Calculated properties

* Mn5Ge2Si (Cmcm): r2SCAN magnetic moment per atom 1.84 Bohr magnetons per atom
* WReO6 (P4/mmm): r2SCAN magnetic moment per atom 0.00 Bohr magnetons per atom
* K2VMo7S16 (P1): r2SCAN magnetic moment per atom 0.00 Bohr magnetons per atom
* FeNi7N (Pmma), (001) facet: r2SCAN (remark: on (001), O next to Ni, H to N) activation barrier Ea for dissociative adsorption of H2O(g) calculated with the r2SCAN functional 0.74 eV, activation barrier Ea for H2O(ads) dissociation calculated with the r2SCAN functional 0.92 eV, DFT-r2SCAN transition-state energy for bond cleavage in H2O 0.74 eV, final-state energy for H2O dissociation onto adjacent sites (r2SCAN) 0.50 eV
* WNiB (C2/m), (31-1) surface, no spin: r2SCAN vacuum work function 5.11 eV
* Sc4Se5S (C2/m): r2SCAN modulus of rigidity (G) 32 GPa, modulus of elasticity 79 GPa
* BeAs2O6 (C2): r2SCAN magnetic moment per atom 0.00 Bohr magnetons per atom
* AlSi3C3N (P3m1), zinc at the aluminum position: the study of a defect (r2SCAN, against HSE06's band edges, with one trapped carrier's self-interaction removed) defect formation energy at mid-gap under the most favorable growth conditions 0.93 eV
* Zn4GeS6 (I-42d), (103) facet: r2SCAN (remark: may be polar) surface energy 0.71 J m-2
* Mg3Ag5 (P-4m2): r2SCAN magnetic moment per atom 0.00 Bohr magnetons per atom
* AlAsO4 (P2/c): r2SCAN+rVV10 modulus of rigidity (G) 159 GPa, modulus of elasticity 395 GPa
* SrCe2O4 (Cmcm), (131) facet: r2SCAN surface energy 0.83 J m-2
* Ti4CuAu3 (Pmm2), (001) facet: r2SCAN surface energy 1.69 J m-2
* Bi2Sc3SbO12 (P2/c): r2SCAN+rVV10 cell volume per atom 12.2 Å^3/atom
* Sn3As2O (Cm): r2SCAN magnetic moment per atom 0.00 Bohr magnetons per atom
* CuZn6AlTe2S6 (Cm): r2SCAN ρ 4.53 g/cm^3, cohesive energy per atom 3.21 eV per atom